{"compound": "bare (110)-oriented molybdenum surface", "system": "C atom (in C3H9Si; bonded to 3 H and Si) of reacted SiMe3Cl (split into C3H9Si (on Mo) and Cl (on Mo)), coverage 0.89 × 10¹⁴ cm⁻²", "method": "PBEsol ΔSCF on r²SCAN+rVV10 geometries", "remark": "not checked against measurements; other products may be lower", "core-level C 1s binding-energy shift (relative to C bonded to 3 H and Si in gaseous SiMe3Cl, after adding the adsorbate-free surface's work function) [eV]": -1.61}
{"compound": "reaction RuCp2* → Ru(Cp)* + (Cp)* on Ru(0001) precovered with 3.8 NH per nm²", "system": "A = 1.59 nm²", "method": "rev-vdW-DF2", "remark": "this method missed its lab check on clean surfaces' barriers; the saddle is mainly another motion than the bond's breaking", "activation barrier from the adsorbed reactant [eV]": 1.42, "energy of the transition state relative to the gas-phase reactant [eV]": 0.68}